Computed values

We ran r2SCAN+rVV10 on Br3LaO in #36 and found that its formation energy is -1.95 eV/atom.
We ran r²SCAN on GaGeNb in #43 and found that its formation energy is -0.34 eV/atom.